Computed values

HSE06 at r2SCAN's lattice predicts that a substitutional carbon impurity at the boron site (CB) in c-boron nitride (tetrahedral T_d center with net charge +1) has a mean distance from C to 4 N neighbours (for the defect's C) of 1.503 Å.